Crystal; Space group; Case; Theory; Remark; Result
WCrS₂Se₂; P3m1, #156; [112̄0], [0001] shear strain component = +3.38%; GW (G0W0@PBEsol); -; theoretical energy band gap 0.78 eV
CrMoN2; P3m1; -1.5% biaxial strain in the (0001) plane, other dimensions held; DFT-PBEsol; -; "mean density of states in a window of roughly ±0.2 eV centred on E_F 0.514 states/eV per atom; energy relative to the unstrained structure 11.42 meV atom⁻¹; average in-plane stress (tensile positive) -13.88 GPa"
Mg₂ZrTiS₆; R3, #146; uniaxially strained by -1% along [112̄0]; DFT-PBE; -; average transverse strain 0.316 %
CsLiCrO4; F-43m; -; r²SCAN+rVV10; without LO-TO splitting; highest-frequency Γ mode without LO–TO splitting 966 cm^-1
HfTiTaN₃; P3m1, #156; -; PET-OMAD-S (machine-learned potential); -; mean atomic volume 10.4 Å3/atom
HfVS4; Cmmm; -; WC; -; magnetic moment per atom 0.16 μB per atom
RuPtNi₂Al₈; C2, #5; -; DFT-PBE; -; "minimum first-shell distance around Ru 2.523 angstrom; distance from Ru to its farthest first-shell neighbor 2.610 angstrom"
K5AgTe3; P-62m; at 0.5 GPa; DFT-PBEsol; -; theoretical direct band gap 1.168 eV